1. CaMg2Cu4 (I4/mmm), (100) surface plane, 16.4 Å slab: r²SCAN+rVV10 work function φ 4.1 eV
2. Fe2Co2Ni (I4mm), (110) surface plane, 6.9 Å slab: BEEF-vdW work function φ 4.6 eV
3. CuGaAl (P4/nmm), (100) surface plane, 16.3 Å slab: PBEsol work function φ 4.6 eV
4. YSc2ZrSb2 (I4mm), (100) surface, 8.3 Å film: SCAN+rVV10 work function φ 3.5 eV
5. NiCu3 (I4/mmm), (100) surface, 5.3 Å film: WC work function φ 4.7 eV
6. V5Ge (Cmmm), (100) surface, 10.3 Å film: BLYP work function φ 4.0 eV
7. LaPt2Zn2 (I4/mmm), (100) surface, 4.0 Å film: r²SCAN+SOC work function φ 3.7 eV
8. HfZr2CN2 (I4/mmm), (110) surface plane, 6.9 Å slab: MS-B86bl work function φ 2.3 eV
9. La3Y2Au3 (Immm), (010) surface plane, 8.0 Å slab: HSE06 work function φ 3.1 eV
10. BaAg2InSe4 (I-42m), (100) surface plane, 10.8 Å slab: HSE06 work function φ 6.0 eV
11. La2BiTe (R-3m), (11-20) surface plane, 6.9 Å slab: PBEsol work function φ 3.2 eV
12. Co3Al2Si (P4/mmm), (110) surface plane, 3.9 Å slab: r2SCAN work function φ 4.6 eV
13. ZnBi2F12, neutral vacant F site (site 3 of 6) in a sheet, simulation box of 30 atoms: HSE06 (remark: doubtful: a missing or small moment may come from starting with too little spin, or none) work function φ 8.4 eV
14. ordered TaW0.5Mo0.5 (P4/mmm), (110) surface plane, 4.5 Å slab: WC work function φ 4.3 eV
15. CaCo2P2, (100) film, about 8 Å thick (on the ordered crystal's own axes), with Ba for the outermost Ca: HSE06 work function φ 3.0 eV
16. In2GaTe3 (I4/mmm), (100) surface, 6.4 Å film: r2SCAN work function φ 4.8 eV
17. BaCuAs (I41md), (100) surface plane, 6.6 Å slab: PBEsol work function φ 3.2 eV
18. TiSnSSe3 (Cm), two-dimensional (2D) nanosheet, layer number N = 1: r²SCAN+D3(BJ) (remark: doubtful) work function φ 6.0 eV
19. InAl5 (P4/mmm), (110) surface plane, 4.2 Å slab: HSE06 work function φ 4.3 eV
20. Zr2PdAl3 (P63/mmc), (10-10) surface plane, 9.2 Å slab: HSEsol+SOC work function φ 3.8 eV
21. Ag5In2Sn2 (P-1), (010) surface plane, 5.1 Å slab: PBEsol work function φ 4.2 eV
22. Pt2GeBi (Pbcm), (100) surface, 7.8 Å film: rev-vdW-DF2 work function φ 4.3 eV
23. CoNbGe2 (P4/nmm), (100) surface plane, 3.7 Å slab: HSE06 work function φ 4.3 eV
24. TiNb3C2P2 (P3m1), (11-20) surface plane, 8.1 Å slab: HSE12s work function φ 4.1 eV
25. K2PdS2, (100) slab, ~9 Å thick, outermost K replaced by Na: r2SCAN work function φ 3.3 eV
26. RhAl4Ge (I41/amd), (110) surface, 6.3 Å film: r2SCAN work function φ 4.5 eV
27. Ta2Mn (I4/mmm), (001) surface plane, 4.8 Å slab: PBEsol work function φ 4.0 eV
28. HfWO4 (I41md), (100) surface plane, 10.2 Å slab: HSE06 work function φ 3.8 eV
29. CoAgCu (C2/m), (001) surface, 13.5 Å film: HSEsol work function φ 4.1 eV
30. V3Cu (Cmmm), (100) surface plane, 9.2 Å slab: PBEsol work function φ 3.9 eV
31. Pt2Zn4AlSi (P-6m2), (11-20) surface plane, 4.2 Å slab: BLYP work function φ 3.9 eV
32. Ti6Ga2O (Fm-3m), (111) surface plane, 13.9 Å slab: PBEsol work function φ 4.3 eV